First-principles data

With HSE06 hybrid DFT, we obtain for Li₂Ca₂Sc₃Ni₄Zn₃Sb₇ in I4̄m2 a total magnetic moment per atom of 0.00 Bohr magnetons per atom.
With r2SCAN+rVV10, we obtain for the (01-11) surface of Ge2Si2BrCl in P-3m1 (remark: may be polar) a surface energy per unit area of 0.81 J/m².
With r2SCAN meta-GGA, we obtain for MgThSe₃ in Cmcm a shear modulus of 35 GPa and a Young's modulus of 91 GPa.
With r2SCAN meta-GGA, we obtain for infinite-layer LaPdO₂ a mass density of 8.03 g/cc, a cohesive energy per atom of 5.59 eV per atom and a DOS at the Fermi level of 0.269 per eV per atom.
Calculations on Mn₃Nb₆O₁₁ in P3̄m1 (double counting: following, bands: pbesol, kelvin: 600, wavelength: 633) with PBEsol+DMFT at 600 K with no U on the anions, paramagnetic, at long wavelengths yield a long-wavelength index of refraction from dynamical mean-field theory of 3.46.
Calculations on Hf₅MoN₆ in C2/m with r2SCAN meta-GGA yield a mass density of 13.04 g/cc, a formation energy ΔE_cp relative to the most competing phases of 105 meV atom⁻¹, a cohesive energy per atom of 7.16 eV per atom and a DOS at the Fermi level of 0.37 per eV per atom.
With r2SCAN meta-GGA, we obtain for Sc₃Ni₂Os₄ in C2/m a fraction of the positive contribution to thermal expansion canceled by modes with negative Grüneisen parameters at room temperature (r2SCAN) of 0.00 %, a mean linear thermal expansion coefficient at room temperature within the full quasi-harmonic approximation (r2SCAN) of 7.6 ×10⁻⁶ K⁻¹ and a thermal expansion mismatch (r2SCAN mean α_L over 300–1000 K vs. 8 × 10⁻⁶/K) of 0.2 ×10⁻⁶ K⁻¹.
Calculations on Ca₂Y₃Te₄F₂ in P3̄m1 with r2SCAN+rVV10 yield a compression modulus of 61 GPa.
With r2SCAN meta-GGA, we obtain for the (101) surface of alpha-cristobalite SiO2 in P41212 a valence band maximum below the vacuum level of 7.78 eV. Experimentally, SiO2 (amorphous) has an ionisation energy of 9.4 eV.
Calculations on Tl₄TiSnO₆ in P2₁/c with r2SCAN+U yield a compression modulus of 28 GPa.
With HSE06 hybrid DFT, we obtain for Ge₄SiO₄Te₂Se₄ in I4̄ a theoretical E_g of 2.75 eV.
Calculations on a (015)-oriented surface of NbW₃ in Immm with r2SCAN meta-GGA yield a surface energy per unit area of 3.69 J/m².
With r2SCAN meta-GGA, we obtain for BeCo2N2 in Pm (no spin) an atomic volume of 8.5 A^3/atom.
With r2SCAN meta-GGA, we obtain for HfTa₂Cu in P4/nmm a shear modulus of 51.9 GPa and a Young's modulus of 141 GPa.
Calculations on Ag₃Sn₂Si₃P₆ in I4̄3m with HSE06 hybrid DFT yield a theoretical smallest direct gap of 0.51 eV.
With r2SCAN meta-GGA, we obtain for Zr₅BC₄ in I4/m (spin-orbit: if heavy) a ρ(300 K) for 8 nm × 8 nm wire (r2SCAN, SOC-corrected where applicable) of 23.6 μΩ-cm.